| formula | space group | system | theory | remark | surface formation energy [J/m²] |
|---|---|---|---|---|---|
| AgKSe(100) surface | P4/nmm, No. 129 | 4.4 Å film | r2SCAN+D3(BJ)-ATM | - | 0.5 |
| Pd$_3$W(100) surface | I4/mmm, No. 139 | 5.8 Å film | hybrid DFT (HSE06) | doubtful: it includes the strain energy of another functional's geometry | 2.2 |